{"formula": "diffusion of the pair of substitutional F and a vacancy on N sites along the Σ3 (111)[1-10] symmetric tilt grain boundary in rock-salt TiN", "xc": "PBEsol", "remark": "not checked against measurements", "segregation energy relative to the same defect in bulk TiN (negative = favourable) [eV]": -0.29}